Computed values

The etch step (*O)3Si(CH3) + H2O(g) → (*O)2Si(CH3)(OH) + *OH (H2O breaking the Si-O back bond) on amorphous SiO2 with 4.1 Si-CH3 per nm² (at the Si that starts bonded to O at 1.61, O at 1.64, O at 1.66 and C at 1.84 Å, whose 1.66 Å bond breaks, 1.45 nm² cell) was studied in r2SCAN+rVV10 (remark: one patch of a glass that a learned potential made; one site of one small amorphous model; charges from the smooth valence density), where its sum of the Bader charges of the atoms from the gas phase at the TS equals -0.06 e.